{"compound": "alpha-quartz SiO₂", "system": "Li in an interstitial position, charge 0, spin 1/2, about C1 symmetry, nucleus: O with 2 Si at 1.62 to 1.71 Å, 1.71 Å from the atom with the most spin", "method": "HSE", "remark": "this charge is never the stable one; its structure isn't quite that of the measured centre", "isotropic ¹⁷O hyperfine coupling a [MHz]": -114, "axial ¹⁷O hyperfine coupling b (A∥ = a + 2b) [MHz]": -22.8, "quadrupole coupling eQVzz/h of ¹⁷O [MHz]": -3.95, "field-gradient asymmetry η": 0.75, "net spin on the atom (in its Voronoi cell) [electrons]": 0.145, "net s spin on the atom (in its PAW sphere) [electrons]": 0.012}
{"compound": "monoclinic HfO₂", "space_group": "P2₁/c", "system": "Cr dopant on a Hf site, charge -2, spin 2, about C1 symmetry, nucleus: O with 3 Hf at 2.05 to 2.17 Å, 2.76 Å from the atom with the most spin", "method": "DD-PBE0 on HSE06 geometries", "isotropic ¹⁷O hyperfine coupling a [MHz]": -4.01, "axial ¹⁷O hyperfine coupling b (A∥ = a + 2b) [MHz]": -0.93, "quadrupole coupling eQVzz/h of ¹⁷O [MHz]": 0.88, "net spin on the atom (in its Voronoi cell) [electrons]": 0.025}
{"compound": "bixbyite In₂O₃", "system": "Sn dopant on an In site paired with an In-site vacancy, charge -1, spin 1/2, on the In site with 6 O at a mean 2.18 Å and the In site with 6 O at a mean 2.19 Å, about C1 symmetry, nucleus: O with 4 In at 2.17 to 2.26 Å, 2.73 Å from the atom with the most spin", "method": "r2SCAN on HSE06 geometries", "remark": "this charge is never the stable one; in a test radical the isotropic part was over 25% off the all-electron value", "isotropic ¹⁷O hyperfine coupling a [MHz]": -5.11, "axial ¹⁷O hyperfine coupling b (A∥ = a + 2b) [MHz]": -9.75}
{"compound": "rutile GeO₂", "space_group": "P4₂/mnm", "system": "N dopant on an O site, charge 0, spin 1/2, about C2v symmetry, nucleus: O with 3 Ge at 1.87 to 1.91 Å, 2.69 Å from the atom with the most spin, mean of 4 alike", "method": "r2SCAN on HSE06 geometries", "remark": "in a test radical the isotropic part was over 25% off the all-electron value", "isotropic ¹⁷O hyperfine coupling a [MHz]": -1.94, "axial ¹⁷O hyperfine coupling b (A∥ = a + 2b) [MHz]": -2.80}
{"compound": "beta-Ga₂O₃", "system": "Fe dopant on a Ga site, charge +1, spin 2, on the Ga site with 6 O at a mean 2.00 Å, about C1 symmetry, nucleus: O with 2 Ga at 1.84 to 1.94 Å and 1 Fe at 1.96 Å, 1.96 Å from the atom with the most spin", "method": "PBEsol on HSE06 geometries", "remark": "the ground state is unsure", "isotropic ¹⁷O hyperfine coupling a [MHz]": -20.3, "axial ¹⁷O hyperfine coupling b (A∥ = a + 2b) [MHz]": -3.32, "quadrupole coupling eQVzz/h of ¹⁷O [MHz]": 3.85, "net spin on the atom (in its Voronoi cell) [electrons]": 0.225}
{"compound": "InGaZnO₄ (indium gallium zinc oxide)", "space_group": "P2/m", "system": "F in an interstitial position, Ga and Zn ordered in rows, charge +2, spin 3/2, about Cs symmetry, nucleus: O with 2 Ga at 1.82 to 2.10 Å and 2 Zn at 2.14 to 2.17 Å, 2.32 Å from the atom with the most spin", "method": "DD-PBE0 on HSE06 geometries", "isotropic ¹⁷O hyperfine coupling a [MHz]": -11.5, "axial ¹⁷O hyperfine coupling b (A∥ = a + 2b) [MHz]": -17.8, "quadrupole coupling eQVzz/h of ¹⁷O [MHz]": -4.30, "net spin on the atom (in its Voronoi cell) [electrons]": 0.322}
{"compound": "alpha-Al₂O₃", "system": "C dopant on an O site, charge +3, spin 1/2, about C1 symmetry, nucleus: O with 4 Al at 1.85 to 1.97 Å, 2.52 Å from the atom with the most spin", "method": "r2SCAN on HSE06 geometries", "remark": "in a test radical the isotropic part was over 25% off the all-electron value", "isotropic ¹⁷O hyperfine coupling a [MHz]": -17.6, "axial ¹⁷O hyperfine coupling b (A∥ = a + 2b) [MHz]": -8.31}
{"compound": "A-type La₂O₃", "system": "oxygen divacancy, charge -3, spin 3/2, on the O site with 4 La at a mean 2.39 Å and the O site with 4 La at a mean 2.39 Å, about C2h symmetry, nucleus: O with 4 La at 2.35 to 2.45 Å, 4.59 Å from the atom with the most spin, mean of 2 alike", "method": "HSE", "remark": "the ground state is unsure", "isotropic ¹⁷O hyperfine coupling a [MHz]": -0.76, "axial ¹⁷O hyperfine coupling b (A∥ = a + 2b) [MHz]": -0.84, "net spin on the atom (in its Voronoi cell) [electrons]": 0.041, "net p spin on the atom (in its PAW sphere) [electrons]": 0.011}
{"compound": "anatase TiO2", "space_group": "I41/amd", "system": "Al on Ti's site, charge 0, spin 1/2, about Cs symmetry, nucleus: O with 1 Al at 1.94 Å and 2 Ti at 2.07 to 2.28 Å, with the most spin", "method": "DD-PBE0 on HSE06 geometries", "remark": "a lower, rearranged state exists", "isotropic ¹⁷O hyperfine coupling a [MHz]": -42.9, "axial ¹⁷O hyperfine coupling b (A∥ = a + 2b) [MHz]": -124, "quadrupole coupling eQVzz/h of ¹⁷O [MHz]": -13.6, "net spin on the atom (in its Voronoi cell) [electrons]": 0.838}
{"compound": "ordered Hf₀.₅Zr₀.₅O₂", "space_group": "Pc", "system": "N dopant on an O site, polar orthorhombic phase, Hf and Zr in alternate (001) planes, charge 0, spin 1/2, on the O site with 2 Hf and 1 Zr at a mean 2.11 Å, about C1 symmetry, nucleus: O with 2 Hf at 2.13 to 2.26 Å and 2 Zr at 2.13 to 2.28 Å, 2.84 Å from the atom with the most spin", "method": "r2SCAN on HSE06 geometries", "remark": "this charge is never the stable one; in a test radical the isotropic part was over 25% off the all-electron value", "isotropic ¹⁷O hyperfine coupling a [MHz]": -8.05, "axial ¹⁷O hyperfine coupling b (A∥ = a + 2b) [MHz]": -4.33}
{"compound": "monoclinic ZrO2", "space_group": "P21/c", "system": "interstitial N, charge -2, spin 1/2, about C1 symmetry, nucleus: O with 4 Zr at 2.09 to 2.87 Å, 2.42 Å from the atom with the most spin", "method": "HSE", "remark": "this charge is never the stable one", "isotropic ¹⁷O hyperfine coupling a [MHz]": -1.21, "axial ¹⁷O hyperfine coupling b (A∥ = a + 2b) [MHz]": -2.79, "quadrupole coupling eQVzz/h of ¹⁷O [MHz]": 1.79, "field-gradient asymmetry η": 0.24, "net spin on the atom (in its Voronoi cell) [electrons]": 0.018, "net p spin on the atom (in its PAW sphere) [electrons]": 0.015}